Ta2NbGe2 in P4/mbm, #127, (100) surface plane, 6.8 Å slab / WC (remark: doubtful: it includes the strain energy of another functional's geometry) / specific surface energy: 2.28 J/m^2
Ta2VC2 in R-3m, #166, (11-20) surface plane, 9.2 Å slab / HSE06 (remark: doubtful: it includes the strain energy of another functional's geometry) / specific surface energy: 3.64 J/m^2
RuRhCo in I4mm, #107, (110) surface plane, 9.3 Å slab / HISS (remark: doubtful: it includes the strain energy of another functional's geometry) / specific surface energy: 1.88 J/m^2
RbNa2TaSe4 in I-42m, #121, (100) surface plane, 11.3 Å slab / r2SCAN+D3(BJ) / specific surface energy: 0.34 J/m^2
MgZrRh in Pnma, #62, (001) surface plane, 12.2 Å slab / SevenNet-0 (machine-learned potential) / specific surface energy: 1.73 J/m^2
InSbTe2 in R-3m, #166, (10-10) surface plane, 5.1 Å slab / r2SCAN / specific surface energy: 0.23 J/m^2
HfTaAg in P4/nmm, #129, (110) surface plane, 14.4 Å slab / PET-OMat-S (machine-learned potential) / specific surface energy: 1.75 J/m^2
V11Cr in Cmmm, (010) surface, 6.3 Å film / HSEsol (remark: doubtful: it includes the strain energy of another functional's geometry) / specific surface energy: 2.92 J/m^2
PtCu2Al in F-43m, #216, (110) surface plane, 4.2 Å slab / r2SCAN+SOC (remark: doubtful: it includes the strain energy of another functional's geometry) / specific surface energy: 1.58 J/m^2
TiNbSi4 in C2/m, #12, (001) surface plane, 14.3 Å slab / rVV10 (remark: doubtful: it includes the strain energy of another functional's geometry) / specific surface energy: 1.56 J/m^2
Cu3Nb2O8 in P-1, #2, (001) surface plane, 17.3 Å slab / PBEsol (remark: not the ground state) / specific surface energy: 0.92 J/m^2
Ir2InO6 in P-31m, #162, (11-20) surface plane, 5.1 Å slab / r2SCAN (remark: doubtful: the reference from which the result counts may be unsound) / specific surface energy: 1.44 J/m^2